First-principles data

According to DFT (r2SCAN), Sc2ZrNiAu2Al3 in Amm2 has a main component Vzz of the EFG tensor at Au of -11.7 ×10²¹ V/m², a ηQ(Au) of 0.99, an unsigned quadrupole coupling constant (QCC) of Au of 155 MHz and a highest-frequency Au NQR line of 89.3 MHz.